Formula & Case & Theory & Result \\
\hline
transition state of the gas-phase ligand exchange Pt(acac)2 + SiH2Cl2 → Pt(acac)Cl + SiH2ClOC(CH3)(CHC(CH3)(O)) & singlet path, step 1 of 2; acac: acetylacetonate & ωB97X-D3(BJ) & distance between the Pt and O atoms whose bond is broken in the reaction 2.00 Å; Mayer bond order of the Pt–O bond broken in the reaction 0.65; distance between the Si and Cl atoms whose bond is broken in the reaction 2.11 Å; Mayer bond order of the Si–Cl bond broken in the reaction 0.96; r(Pt–Cl) for the bond made in the reaction 2.64 Å; Mayer bond order (MBO) of the Pt–Cl bond created during the reaction 0.31 \\
gaseous Pt(dmae)2 & dmae: 2-dimethylaminoethoxo & PBE0-D3(BJ) & distance from the central Pt to the ligand O atom 2.004 Å; distance from the central Pt to the ligand N atom 2.047 Å; intrinsic atomic orbital charge on the central Pt 0.67 e; Bader charge of the central Pt atom 0.77 e \\
gas-phase protolysis Pt(MeCp)(CH3)3 + CH3CH(CH3)OH → Pt(CH3CH(CH3)O)(MeCp)(CH3)2 + CH4 & - & ωB97X-D3(BJ) & new Pt–O bond length in the first product 2.00 Å; first-product Mayer bond order for the newly created Pt–O bond 0.72; charge on Pt in the first product from Hirshfeld population analysis 0.54 e; H-C distance (new bond, second product) 1.10 Å; Mayer's bond order for the new hydrogen-carbon bond in the second-listed product 1.00 \\
reactant complex of the gas-phase ligand exchange Pt(acac)2 + AlH3 → PtH(acac) + AlH2(acac) & singlet; acac: acetylacetonate & ωB97X-D3(BJ) & distance between the Pt and O atoms whose bond is broken in the reaction 2.00 Å; Mayer bond order of the Pt–O bond broken in the reaction 1.01; distance between the Al and H atoms whose bond is broken in the reaction 1.60 Å; Mayer bond order of the Al–H bond broken in the reaction 0.94; r(Pt–H) for the bond made in the reaction 3.23 Å; Mayer bond order (MBO) of the Pt–H bond created during the reaction 0.02 \\
gas-phase ligand exchange Pt(acac)2 + BH3 → PtH(acac) + BH2OC(CH3)(CHC(CH3)(O)) & acac: acetylacetonate & ωB97X-D3(BJ) & R_Pt–O (reacting bond in reactant 1) 1.99 Å; Pt-O Mayer BO (reacting bond, reactant 1) 1.21; net charge on the Pt atom in reactant 1 by Hirshfeld partitioning 0.34 e; d(B–H) of the reacting bond in the second reactant 1.20 Å; B-H Mayer BO (reacting bond, reactant 2) 0.98; boron partial charge in reactant 2 (Hirshfeld scheme) 0.18 e \\
gaseous PtOF2 & name: difluorooxoplatinum & ωB97X-D3(BJ) & distance between the platinum and oxygen atoms 1.715 Å; Pt–F interatomic distance (central atom to ligand) 1.895 Å; θ_F-Pt-F 155 degrees; bond angle ∠(F–Pt–O) 102 degrees \\